Simulation summary

Compound & Method & n-type Schottky barrier height [eV] & p-type Schottky barrier height [eV] \\
\hline
aluminum/SiGe(110) metal-semiconductor junction & r²SCAN with HSE06 band edges & 0.81 & 0.22 \\